A (0 0 1) slab of orthorhombic SrZnGa₂ [Cmcm, no. 63] (10.1 Å thick film) was studied in DFT (PBEsol), where its surface energy equals 0.99 J/m².

The (001) surface of TaMo [Pmmm] (11.4 Å film) was studied in EAM (force field), where its surface energy equals 2.14 J/m².

Within DFT (r2SCAN), a (0 1 0) slab of orthorhombic KNaPdS₂ [Cmc2₁, no. 36] (22.0 Å thick film) is found to have a surface energy of 0.58 J/m².

Within vdW-DF2, a (1 1 0) slab of tetragonal La₂AsTe [P4/mmm, no. 123] (6.3 Å thick film) (remark: doubtful: it includes the strain energy of another functional's geometry) is found to have a surface energy of 0.47 J/m².

A (1 0 0) slab of tetragonal ScHfTaO₆ [P4₂nm, no. 102] (7.2 Å thick film) was studied in DFT (r2SCAN), where its surface energy equals 1.38 J/m².

Within HSE03, a (1 1 1) slab of cubic Ba₂Sr₆Au [Fm3̄m, no. 225] (14.1 Å thick film) (remark: doubtful: it includes the strain energy of another functional's geometry) is found to have a surface energy of 0.30 J/m².

Within DFT (LDA), a (0 1 0) slab of monoclinic HgGeSe [P2₁/m, no. 11] (9.9 Å thick film) (remark: doubtful: it includes the strain energy of another functional's geometry) is found to have a surface energy of 0.46 J/m².

A (1 1 0) slab of monoclinic Co₃CuAl₄ [P2/m, no. 10] (6.9 Å thick film) was studied in r2SCAN+rVV10, where its surface energy equals 2.22 J/m².

Within PET-MAD-S 1.6 (machine-learned potential), a (112̄0) slab of trigonal GaB₂P₂Sb [P3m1, no. 156] (5.4 Å thick film) is found to have a surface energy of 0.97 J/m².

Within DFT (r2SCAN), a (1 0 0) slab of tetragonal La₂Sb [I4/mmm, no. 139] (6.9 Å thick film) is found to have a surface energy of 0.86 J/m².

Within PET-OMat-S (machine-learned potential), the (100) surface of Sr2Cu2Zn [Immm] (8.5 Å film) is found to have a surface energy of 0.61 J/m².

A (112̄0) slab of rhombohedral VB₃ [R3̄m, no. 166] (4.4 Å thick film) was studied in HSEsol (remark: doubtful: it includes the strain energy of another functional's geometry), where its surface energy equals 3.58 J/m².